Calculated properties

Crystal	Space group	System	Theory	Remark	Surface energy [J/m²]	measured
Bi5 Nb3 O16	P2	(110) surface plane	DFT (r2SCAN)	-	0.8	-
Ga5 In7 Sn3 Zr5	Cccm	(010) surface plane	DFT (r2SCAN)	-	1.0	-
Cu1 N3 Zr2	P6_3/mmc	(10-11) surface plane	DFT (r2SCAN)	-	1.7	-
NaMoSeS	P-1	(01-1) surface	DFT (r2SCAN)	may be polar	0.6	-
Ir9 La4 Si2	P-3m1	(01-11) surface plane	r2SCAN+rVV10	-	2.1	-
I1 Li1 Mg26 Se26	F-43m	(331) surface plane	DFT (PBEsol)	may be polar	0.6	-
Ag2 Ba1 Ge1 S4	I-42m	(001) surface plane	DFT (r2SCAN)	-	0.3	-
Ge1 Ni2 P1 Sr2	P2_1	(11-2) surface plane, treated as non-magnetic	DFT (r2SCAN)	-	1.1	-
SrBeF4	I41/a	(105) surface	DFT (r2SCAN)	-	0.6	-
brownmillerite Sr2MnAlO5	-	(010) surface plane	DFT (r2SCAN)	-	1.3	-
Nb9 O25 P1	I-4	(110) surface plane	DFT (r2SCAN)	-	1.2	-
O6 Th2 Ti1	C2/c	(31-1) surface plane	DFT (r2SCAN)	perhaps lowered by a distortion	1.1	-
Ni9Si	Cmmm	(131) surface	DFT (r2SCAN)	-	2.3	-
Ba12 Pb1 S28 Zn12 Zr1	I4/m	(231) surface plane	DFT (r2SCAN)	-	0.5	-
B1 YN	-	(100) surface plane	DFT (r2SCAN)	-	1.1	-
ZrZn3	Pm-3m	(211) surface	DFT (r2SCAN)	-	1.6	-
B1 Ni1 Rh2 Sc1	P4/mmm	(100) surface plane, treated as non-magnetic	DFT (r2SCAN)	-	2.2	-
B3 Co1 Ta1 W2	Cmcm	(131) surface plane	DFT (r2SCAN)	-	3.5	-
Bi1 O4 Ta1	Pnna	(001) surface plane	DFT (r2SCAN)	-	0.9	-
Al1 Cu2 Sr1	R-3m	(10-17) surface plane	DFT (r2SCAN)	-	1.0	-
Ca4 O19 Ru6	I23	(110) surface plane	DFT (r2SCAN)	-	1.1	-
Co2 Ge1 Mn2 Ni2 Sn1	P-4m2	(112) surface plane	DFT (r2SCAN)	-	1.6	-
Cu1 Hf3 In1 Pt2 Sn2	P3m1	(01-11) surface plane	DFT (r2SCAN)	-	1.7	-
CaF2	P42/mnm	(210) surface	DFT (r2SCAN)	-	0.6	CaF2 (Fm-3m): surface energy = 0.45 J/m² (experimental)
LuAl3Te6	P-31c	(21-30) surface	r2SCAN+rVV10	-	0.4	-
Fe7 Mn2 Si3	Cmcm	(310) surface plane	DFT (r2SCAN)	perhaps lowered by a distortion	1.7	-
Sc4InN3	P63/mmc	(0001) surface	DFT (r2SCAN)	-	1.7	-
Nb4 S4 Ta1	I4/m	(110) surface plane	DFT (r2SCAN)	-	0.9	-
O4 Ta1 Y1	I4_1/amd	(100) surface plane	DFT (r2SCAN)	-	0.7	-
MgHf2TiN4	P4/mmm	(001) surface	DFT (r2SCAN)	-	1.6	-
Sm4RhSn4	C2/m	(10-1) surface	DFT (PBEsol)	-	1.0	-
I2 Y1	P-3m1	(10-13) surface plane	r2SCAN+rVV10	-	0.3	-